Computed values

When a (11-20)-oriented surface of HfZr (space group P-6m2) (film 6.3 angstroms in thickness) is calculated with DFT (PBEsol), the workfunction is 3.17 eV.

We ran MACE-MPA-0 (machine-learned potential) on antifluorite Rb2Se (space group Fm-3m) and found that its E_form is -1.08 eV atom⁻¹.

We ran AM05 on neutral V_Sc in ScInO3 (space group R-3) (40 atoms/cell) and found that its total spin moment ms of the cell is 2.999 Bohr magnetons and its max. atomic spin moment ms is 0.463 Bohr magnetons.

We ran revPBE on a (111)-oriented surface of LaIn3 (space group Pm-3m) (film 8.1 angstroms in thickness) (remark: doubtful: it includes the strain energy of another functional's geometry) and found that its E_surf is 0.64 J m-2.

When a (110)-oriented surface of TiCoBi (space group F-43m) (film 10.5 angstroms in thickness) is calculated with LAK (remark: doubtful: it includes the strain energy of another functional's geometry), the E_surf is 1.31 J m-2.

When Si_In (site 1 of 2) in In2Ga3As5 (space group Cm) (substituted fraction x = 1/6) is calculated with DFT (PBEsol), the lattice parameter along the a axis is 7.159 Å, the unit-cell parameter b is 4.132 Å, the unit-cell parameter c is 16.79 Å, the average nearest-neighbor distance at the 4-coordinate dopant site is 2.392 Å and the relative change in volume per atom is -1.272 %.

When a (110)-oriented surface of WAs (space group I4_1md) (film 7.1 angstroms in thickness) is calculated with AM05, the density of states N(E) averaged over approximately EF ± 0.2 eV is 0.583 states/eV per atom.

We ran MACE-MPA-0 (machine-learned potential) on Al3GaN2P2 (space group Pm) and found that its K0 is 104 GPa.

We ran DFT (LDA) on a (11-20)-oriented surface of TiWC2 (space group R-3m) (film 6.0 angstroms in thickness) and found that its mean NN distance is 2.040 Å, its slab thickness between the outermost nuclei is 4.585 Å and its shortest interatomic distance is 1.988 Å.

We ran DFT (PBEsol) on Ru2CoNi (space group Pmmm) and found that its lattice parameter along the a axis is 2.569 Å, its unit-cell parameter b is 3.605 Å and its unit-cell parameter c is 5.128 Å.

When a (100)-oriented surface of ZrTiSi2 (space group Pmn2_1) (film 3.7 angstroms in thickness) is calculated with DFT (PBE), the workfunction is 4.02 eV.

We ran DFT (PBEsol) on a (001)-oriented surface of clinoenstatite-type MgGeO3 (film 10.2 angstroms in thickness) and found that its VBM depth below vacuum is 6.34 eV.

When NiCo2Si6 (space group P-3m1) is calculated with rSCAN, the density of states N(E) averaged over approximately EF ± 0.4 eV is 0.236 states/eV per atom.

When a (11-20) film of LiSn2As2 (≈8 Å thick, Sn → Zn substitution at the outermost Sn sites) is calculated with HSE03 (remark: doubtful: the step to a band edge, which was taken from another method's bands, may not hold here), the VBM depth below vacuum is 4.80 eV.

We ran hybrid DFT (HSE06) on the (11-20) surface of CuPt-ordered InAlP2 (space group R3m) (4.0 Å film) and found that its electron affinity is 3.40 eV.

We ran DFT (PBEsol) on a (11-20)-oriented surface of Pb5SSe2Te2 (space group R3m) (film 6.6 angstroms in thickness) and found that its mean NN distance is 2.799 Å, its slab thickness between the outermost nuclei is 4.623 Å and its shortest interatomic distance is 2.531 Å.

When Mo4GaSe8 (space group F-43m) is calculated with DFT (PBE), the max. atomic spin moment ms is 0.187 Bohr magnetons.

When a (0001)-oriented surface of Mn3Sn (space group P6_3/mmc) (film 6.5 angstroms in thickness) is calculated with DFT (PBE), the magnetization M is 2.49 μ_B/atom.

We ran DFT (PBEsol) on a (110)-oriented surface of half-Heusler MgCuSn (film 8.7 angstroms in thickness) and found that its mean NN distance is 2.624 Å, its slab thickness between the outermost nuclei is 6.637 Å and its shortest interatomic distance is 2.591 Å.

When MnCoSn2O6 (space group R3) is calculated with DFT (PBE) (remark: not the ground state; doubtful: the average over energy may be far from the value at the Fermi level itself, and can even change the other way), the density of states N(E) averaged over approximately EF ± 0.4 eV is 0.265 states/eV per atom and the degree of spin polarisation around EF is -8.10 %.

When the (0001) surface of D019 WCo3 (space group P63/mmc) (8.2 Å film) is calculated with AM05, the workfunction is 4.82 eV.

We ran DFT (PBEsol) on a (100)-oriented surface of Bi2O2S (space group I4/mmm) (film 7.6 angstroms in thickness) and found that its VBM depth below vacuum is 4.98 eV.

We ran DFT (PBEsol) on the (100) surface of WMoSi4 (space group Cmmm) (6.8 Å film) and found that its density of states N(E) averaged over approximately EF ± 0.2 eV is 0.668 states/eV per atom.

When In2SeS (space group R3m) is calculated with DFT (LDA), the calculated energy band gap is 0.35 eV.